{"formula": "As dangling bond backed by two Ga and one As, near the Al2O3/As-terminated GaAs(001) interface", "case": "1.2 Å into the GaAs from interface 1, the upper As-terminated (001) face of GaAs against Al2O3, total charge -1, reaction: As-H + H in a bond of the channel → bare As + H2", "xc": "HSE06", "remark": "one path at one site in one model; the bonds that change differ from those named; more than one step, with one saddle converged; not checked against measurements", "energy of the transition state relative to the neutral dangling bond alone, H2 in the gas and an electron at the conduction edge of GaAs [eV]": 0.17}